DFT results

## clean (110) facet of Mo, MoCl5 adsorbed on a full inhibitor layer of trimethoxy(phenyl)silane (bound by SiPh(OMe)3 → SiC9H13O3* + ½ H2; 1.3 per nm²), lateral cell area: 1.54 nm²
transition-state theory on r²SCAN+rVV10 results
remark: not checked against measurements; with estimated vibrations
Arrhenius desorption activation energy of the intact molecule at 400 °C: 4.09 eV
log10(A_des / s⁻¹) for molecular desorption at 400 °C: 18.1
log10 of the first-order rate constant for molecular desorption in s⁻¹ at 250 °C: -21.4
log10 of the first-order rate constant for molecular desorption in s⁻¹ at 400 °C: -12.6
log10 of the first-order rate constant for molecular desorption in s⁻¹ at 550 °C: -7.0

## solid W(C7H7O2)(allyl)(CO)2 (C7H7O2 has SMILES COC([O-])=C1C=CC=C1), hypothetical C2/c molecular crystal with 4 formula units in the primitive cell, packing taken from the Mo analog
rev-vdW-DF2 results
density: 2.280 g cm⁻³
unique-axis lattice constant: 12.088 angstrom

## H-covered Ge(111) with one adatom bound to each topmost Ge, etch step (*Ge)3GeF + HF(g) + H2O(g) → (*Ge)2GeF2 + *GeH + H2O(g) (HF breaking the Ge-Ge back bond, with H2O as the proton's relay), periodic slab with a lateral area of 1.25 nm²
transition-state theory on HSE06-D3(BJ)//r²SCAN+rVV10 results
remark: r2SCAN+rVV10 missed its lab check on barriers
log₁₀[k(25 °C)/s⁻¹] for reaction from the adsorbed complex: -29.7
log₁₀[k(250 °C)/s⁻¹] for reaction from the adsorbed complex: -12.2
log₁₀[k(600 °C)/s⁻¹] for reaction from the adsorbed complex: -2.8

## Bi on Ta's site in amorphous Ta2N, mean over sites
r2SCAN results
remark: not checked against measurements; a learned potential made the glass
E_sub with μ_Bi and μ_Ta set to the bulk elements: 3.36 eV